According to DFT (r2SCAN), interstitial O atom in the vicinity of the a-Al2O3/a-InGa3Zn2O8 interface (host a-InGa3Zn2O8, depth from interface 1: 0.2 Å, bonded neighbors: 1 O at q = +2, 2 Ga and 2 Zn at q = -2) (remark: one site in one model; the defect moves or rebonds away from this site; its depth differs with its charge; the same calculation in HSE06 missed its lab check) has a U_eff = E(q+1) + E(q−1) − 2E(q) at q = -1 of 0.07 eV.